Computed values

Task: estimate the r2SCAN+U result for FeTaV2O8 (Imm2).
Answer: mass density 6.17 g/cm^3

Task: estimate the r²SCAN result for KLu2SbTe2 (P-3m1, #164).
Answer: mass density 6.58 g/cm^3, E_compound − E_competing phases 8 meV/atom and cohesion energy 4.22 eV/atom

Q: What does r²SCAN give for thallium metaperiodate (I41/a, #88)?
A: The mass density is 5.93 g/cm^3, the E_compound − E_competing phases is 140 meV/atom and the cohesion energy is 2.81 eV/atom.

Q: What does GGA-PBE give for MgNiB (Pnma, #62)?
A: The mass density is 4.62 g/cm^3, the E_compound − E_competing phases is 144 meV/atom, the cohesion energy is 4.30 eV/atom and the density of states at the Fermi level is 0.37 per eV per atom.

Q: What does r²SCAN give for La2CrReN6 (Fm-3m) (no spin)?
A: The mass density is 8.51 g/cm^3, the cohesion energy is 5.61 eV/atom and the density of states at the Fermi level is 0.419 per eV per atom.

Q: What does r²SCAN give for SrPd2Ge2 (I4/mmm, #139)?
A: The mass density is 7.44 g/cm^3, the cohesion energy is 4.28 eV/atom and the density of states at the Fermi level is 0.533 per eV per atom.

Measurements on VO (Fm-3m) find a density of 5.758 g/cm³.
Task: estimate the r2SCAN+U result for vanadium(II) oxide (P63/mmc, #194).
Answer: mass density 5.57 g/cm^3

Task: estimate the r²SCAN result for BiGaO3 (P4mm, #99).
Answer: mass density 8.46 g/cm^3, E_compound − E_competing phases 35 meV/atom and cohesion energy 4.40 eV/atom

Q: What does GGA-PBE give for TaOsGe (Pnma)?
A: The mass density is 15.55 g/cm^3, the E_compound − E_competing phases is 25 meV/atom, the cohesion energy is 6.94 eV/atom and the density of states at the Fermi level is 0.64 per eV per atom.

Q: What does r2SCAN+U give for CdCr2O7 (R-3c) (no spin)?
A: The mass density is 3.03 g/cm^3.

Q: What does r2SCAN+U give for CaMnF5 (C2/c)?
A: The mass density is 3.11 g/cm^3 and the E_compound − E_competing phases is -3 meV/atom.

Q: What does r²SCAN give for PrCd3As3 (P63/mmc, #194)?
A: The mass density is 6.37 g/cm^3 and the E_compound − E_competing phases is 0 meV/atom.